| crystal | case | theory | remark | result |
|---|---|---|---|---|
| Ca-doped tetragonal (P42/nmc) ZrO2 with Ca on 3.12% of cation sites and compensating vacancies on 1.56% of O sites | on a (111) polar-phase template at +3% epitaxial strain, in its own energetically favored orientation, one Zr31CaO63 quasirandom configuration | r²SCAN+rVV10 | the tetragonal cell is distorted, and is tetragonal only on average | effective coordination number of calcium 6.0; average bond length of Ca 2.318 angstrom; effective coordination number of zirconium 6.3; average bond length of Zr 2.143 angstrom; effective coordination number of oxygen 3.2; average bond length of O 2.148 angstrom |
| BCl3 adsorbed on bare Ru(0001) | coverage 0.99 per nm², intact | r²SCAN+rVV10 | this method missed its lab check; at best metastable, as a reacted form is lower in r2SCAN+rVV10 | adsorption energy, negative when adsorption is favourable -1.97 eV |
| hydroxylated α-cristobalite SiO2(101) (single silanols, 4.9 OH/nm²) | surface O atom (bonded to H and Si, and to Ta of the adsorbate; donating an H bond to O; level with the adsorbate-free surface's top heavy atom) beside the adsorbed product of the step Ta-O-H* + Hf(NMe2)4 → Ta-O-Hf(NMe2)3* + HNMe2 (earlier: TaCl5 binds at O-H and loses Cl as HCl, then H2O replaces the grafted group's Cl with OH, releasing HCl (four times)), 0.61 nm⁻² coverage | r²SCAN ΔSCF on r²SCAN+rVV10 geometries | its lab check passed, but had no case like this; the product may have lower forms | EB(O 1s) (adsorbate-free surface E_vac = 0, calibrated to one experimental line) 538.47 eV; ΔBE(O 1s) vs. the substrate peak 0.50 eV; O 1s XPS shift due to initial-state effects, measured from the substrate's own peak 0.33 eV; O 1s core-level shift from the substrate line (final-state part only) 0.17 eV |
| beta-Si3N4 (0001) surface, 6.0 NH2/nm² + 6.0 NH/nm² | reaction N-AlMe2* + NH3 → N-AlMe(NH2)* + CH4 (co-reactant's ligand exchange; following N-H* + AlMe3 → N-AlMe2* + CH4; the grafted Al is bonded to one N and two NH2 of the surface), surface cell area 1.50 nm² | transition-state theory on HSE06-D3(BJ)//r²SCAN+rVV10 | r2SCAN+rVV10 missed its lab check on barriers | log10(k/s⁻¹) from the adsorbed state at 300 °C -2.0; log10(k/s⁻¹) from the adsorbed state at 400 °C 0.1 |
| the reaction SiO* → O* + Si* on Al/Co-terminated CoAl(110) | - | optB88-vdW//rev-vdW-DF2 | the same calculation in rev-vdW-DF2 missed its lab check | transition-state energy relative to the adsorbed reactant 0.35 eV; Ea,app (from the gas-phase reactant) -2.36 eV |
| amorphous In-Ga-Zn oxide (In:Ga:Zn = 5:1:3) | mean spectrum of 32 random O atoms, defect-free, 1 eV broadening, energy scale calibrated to ZnO's measured peak | r²SCAN with half a core hole | not checked against measurements; a learned potential made the glass | peak absorption cross section at the oxygen K edge (1st peak out of 2) 0.92 Mb; σ_peak (O K-edge, 2nd of 2 peaks) 0.88 Mb |
| amorphous InGaZnO4 of low density (4.75 g/cm³) | In atom (bonded to 5 O; to 4 O without the defect; 3.82 Å from the defect) at interstitial H (charge -1; as H on metal; nearest metals Ga at 1.6 Å, Ga at 2.0 Å, Ga at 2.8 Å, Zn at 3.3 Å and In at 3.4 Å) | LAK on r²SCAN geometries | such values missed their lab check, which had only other elements; a learned potential made the glass; usually not the lowest form at this charge | ¹¹⁵In NMR quadrupolar coupling parameter C_Q 254 MHz |
| electron-impact fragmentation of Si(SiH3)F gas into the cation Si(SiH3)⁺ and the atomic anion F⁻ | - | r²SCAN-D4//ωB97X-D3(BJ) | not checked against measurements | thermodynamic threshold (T = 0 K) 10.46 eV |